DFT results

In2PAs (I-42d), (110) surface, 8.6 Å film; PBE; electron affinity (EA) 4.08 eV
AlAs, (110) surface, 16.2 Å film; PBE; electron affinity (EA) 4.28 eV; vs experiment: AlAs (zincblende, F-43m): electron affinity = 3.51 eV (298 K)
Sn3SSe5 (R3), 2D sheet, 2 layers; HSE06@PBE (remark: doubtful); electron affinity (EA) 5.03 eV
GeSnO4 (Cmmm), (010) surface, 6.6 Å film; HSE06@PBE; electron affinity (EA) 6.19 eV